DFT results

A surface Hf atom (bonded to 6 O, and to N of the adsorbate; 1.8 Å below the adsorbate-free surface's top heavy atom) beside the adsorbed product of the step O-Hf(C5H5)(NMe2)2* + H2O → O-Hf(C5H5)(NMe2)(OH)* + HNMe2 (earlier: HfCp(NMe2)3 binds at O-H and loses NMe2 as HNMe2) on hydroxylated monoclinic HfO2(-111) surface (2.3 terminal OH/nm², 2.3 bridging OH/nm²) (coverage 0.76 per nm²) was studied in PBEsol ΔSCF on r²SCAN+rVV10 geometries (remark: its lab check passed, but had no case like this; the product may have lower forms; less sure for a transition metal in a compound), where its Hf 4f7/2 core-level shift with respect to the substrate line equals 0.03 eV.
Within PBEsol ΔSCF on r²SCAN+rVV10 geometries, a Hf atom (in C8H19HfN2; bonded to 2 N and C, and to 2 O of the surface) of the adsorbed product of the step O-Hf(NEt2)3* → O-Hf(NEt2)(NEtCHMe)* + HNEt2 (earlier: Hf(NEt2)4 binds at O-H and loses NEt2 as HNEt2) on hydroxylated α-cristobalite SiO2(101) (single silanols, 4.9 OH/nm²) (coverage 0.61 per nm²) (remark: not checked against measurements; the product may have lower forms; less sure for a transition metal in a compound) is found to have a core-level Hf 4f7/2 binding-energy shift (relative to Hf bonded to 4 N in gaseous Hf(NEt2)4) of 0.72 eV.